Simulation summary

HfZrN2Cl2 (R3m), sheet, 1 layer by PBE+D3(BJ) → electron affinity 4.57 eV
(0001) FeCo2 surface (P-3m1, #164), 12.1 Å thick by SevenNet-0 (machine-learned potential) → surface energy γ 1.29 J/m^2
In2GaP3 (P3m1, #156), In-site Mg (Mg(In)) (site 2 of 2), 1 out of 8 by GGA-PBEsol → energy of substitution 0.17 eV
(11-20) ScGaN2 surface (P3m1, #156), 10.2 Å thick by PET-OMat-S (machine-learned potential) → surface energy γ 1.27 J/m^2
bismuth iron oxide (BiFeO3) (R3c, #161) by GGA-PBEsol (remark: not the ground state) → a 5.455 Å, c 13.38 Å, ρ_calc 9.039 g/cm^3, mean nearest-neighbour distance 2.027 Å, smallest interatomic separation 1.942 Å [measured: a = 5.58, c = 13.9 Å (rhombohedral R3c perovskite, 298 K, hexagonal axes), density = 8.38 g/cm³ (bulk)]
(110) Heusler MnNi2Sn surface (Fm-3m, #225), 8.4 Å thick by GGA-PBE → density of states N(E) averaged over approximately E_F ± 0.2 eV 0.637 states/eV per atom, spin polarization near the Fermi level -29.32 %, highest spin magnetic moment among all atomic sites 3.777 μB
(100) tetragonal zirconium(IV) oxide surface, 8.9 Å thick by LDA → mean nearest-neighbour distance 2.050 Å, film thickness measured between the outermost atomic centers 7.235 Å, smallest interatomic separation 2.004 Å
TiCoSi (P-62m, #189) by LDA → density of states N(E) averaged over approximately E_F ± 0.2 eV 0.732 states/eV per atom
NaLiV2O6 (C2/c), (001) surface, 8.0 Å film by GGA-PBEsol → surface energy γ 0.36 J/m^2
InGa2P2As (I-4m2, #119), As-site Te (Te(As)), 1 out of 5 by MACE-MPA-0+D3(BJ) (machine-learned potential) → energy of substitution 0.15 eV
(001) 3C-metallic silver surface, 10.1 Å thick by LDA (remark: doubtful: it includes the strain energy of another functional's geometry) → surface energy γ 1.29 J/m^2 [measured: Ag (Fm-3m): mean surface energy = 1.14 J/m²]
CuAl3 (C2/m, #12), Al-site Si (Si(Al)) (next to 8 Al and 4 Cu), 1 out of 27 by PET-OMat-S (machine-learned potential) → energy of substitution 0.46 eV
chalcopyrite AgAlS2 (I-42d), (110) surface, 8.0 Å film by PW91 → electron affinity 4.03 eV
In2PSb (R3m, #160) by GGA-PBEsol → density of states N(E) averaged over approximately E_F ± 0.2 eV 0.060 states/eV per atom
(11-20) hexagonal lanthanum oxysulphide surface (P-3m1, #164), 6.1 Å thick by PBE0@PBE → theoretical minimum direct band gap 4.212 eV
lead zirconate titanate 50/50 (Pb2ZrTiO6) (Amm2, #38), (010) slab, 16.1 Å thick by LDA → ionization potential 5.68 eV
Co4Cu3Ag (P-6m2, #187) by EAM (force field) → elastic stiffness constant C44 36.47 GPa, highest Γ-point phonon frequency of the simulation cell 272.4 cm-1, mixing enthalpy with respect to P-6m2 CoAg and P-6m2 CoCu 25.20 meV per atom
plumbous iodide (PbI2) (P4_2/mnm, #136), (001) slab, 4.7 Å thick by GGA-PBEsol → ionization potential 6.13 eV
(001) MnP-type platinum monogermanide surface, 12.2 Å thick by GGA-PBEsol → mean nearest-neighbour distance 2.483 Å, film thickness measured between the outermost atomic centers 11.30 Å, smallest interatomic separation 2.445 Å
(001) theta-aluminum(III) oxide surface, 5.5 Å thick by PET-OMAD-S (machine-learned potential) → surface energy γ 1.12 J/m^2 [measured: Al2O3 (phase not stated): mean surface energy = 0.9 J/m²]
CsRbSnBr6 (F-43m), (110) surface, 3.9 Å film by PBE+D3(BJ) → electron affinity 4.26 eV
Ga4SnO8 (C2/m, #12), Ga-site Al (Al(Ga)) (4-fold site), 1 out of 8 by GGA-PBEsol → energy of substitution -2.72 eV
AlScGaN3 (I4mm, #107) by HSE03 → theoretical VBM–CBM gap 1.72 eV
SnGeSSe3 (Cm, #8), atomically thin sheet, number of layers: 1 by r2SCAN+D3(BJ) (remark: doubtful: it includes the strain energy of another functional's geometry) → formation energy from the elements -0.26 eV per atom
PbSnSSe (R3m, #160) by GGA-PBE (remark: doubtful: it includes the strain energy of another functional's geometry) → formation energy from the elements -0.47 eV per atom
(110) zinc blende SiGe surface (F-43m, #216), H-capped slab of thickness 4.0 Å by GGA-PBE → ionization potential 5.04 eV
ZrTiN2 (P3m1, #156), Zr-site Hf (Hf(Zr)), 1 out of 9 by GGA-PBEsol → a 3.043 Å, c 5.252 Å, average bond length at the dopant site (6 nearest neighbors) 2.217 Å, per-atom volume change ΔV/V_0 -0.168 %
TaMoS2Se2 (P3m1, #156), neutral vacancy on the Mo sublattice (V(Mo)), vs. pure elements, 24 atoms/cell by PET-OMAD-S (machine-learned potential) (remark: doubtful: it includes the strain energy of another functional's geometry) → E_f 5.48 eV
(001) α-cristobalite germanium(IV) oxide surface (P4_12_12, #92), 7.3 Å thick by GGA-PBE → ionization potential 8.09 eV
Cu4BiP3S4 (Pm, #6) by LDA → theoretical VBM–CBM gap 0.00 eV
HfNbS4 (P-3m1, #164) by rev-vdW-DF2 → density of states N(E) averaged over approximately E_F ± 0.4 eV 0.343 states/eV per atom
TaSnS2Se2 (Pm, #6) by r2SCAN+D3(BJ) → density of states N(E) averaged over approximately E_F ± 0.2 eV 0.385 states/eV per atom